Calculated properties

copper dialuminide (CuAl2) (#140), C16 crystal, stretched in the [100] direction, cell otherwise free to relax / RPBE (remark: not checked against measurements) / engineering strain corresponding to the ideal tensile strength 11.2 %
gallium nitride (GaN) (#216), tensile loading in the [111] direction, uniaxial stress state / RPBE (remark: not checked against measurements) / engineering strain corresponding to the ideal tensile strength 12.5 %
tantalum trialuminide (TaAl3) (#139), D0₂₂-type, tensile strain along [111] with all other stress components relaxed / r2SCAN (remark: not checked against measurements; in r2SCAN an instability sets in before the peak) / engineering strain corresponding to the ideal tensile strength 25 %